Calculated properties

formula, case, theory, remark, vertical electric polarisation P_2D (upwards taken as positive) [pC/m], electrostatic potential difference (top vacuum minus bottom vacuum) [V]
a CuInP2S6-type monolayer of CuBiP2S6, "relaxed from a polar start, dipole pointing up", HSE06 on r²SCAN+rVV10 geometries, not checked against measurements, 2.51, 0.284